Simulation summary

r²SCAN gives a neutral B interstitial in Ti3ZnN (Pm-3m) (35-atom cell) a largest shift of a host atom of 0.097 Å.
HSE06 gives a Ta_Nb^× center in Ta3NbC2N2 (#187) (32-atom cell, μ_i = μ_i(pure element)) (remark: doubtful: it includes the strain energy of another functional's geometry) a formation energy of -0.08 eV.
PBEsol predicts that Ag5Cu3 (#99) has a density of states within about 0.4 eV of the Fermi level of 0.281 states/eV per atom.
LDA predicts that a (10-10)-oriented UHg2 surface (#191) (4.4 Å thick) has a calculated band gap of 0.00 eV.
vdW-DF3-opt1 gives a (10-10) film of Hf2ZnC (about 8 Å thick (on the ordered crystal's own axes)) a work function of 3.99 eV.
PBEsol+SOC predicts that matlockite-type GdOCl has a magnetic moment of 2.32 μB/atom.
r²SCAN gives a (11-20)-oriented Ba2Ga3Si surface (#187) (8.6 Å thick) a surface energy of 0.79 J/m2.
MS0 predicts that a (11-20)-oriented CaCu2Si surface (#166) (6.1 Å thick) (remark: doubtful: it includes the strain energy of another functional's geometry) has a surface energy of 1.20 J/m2.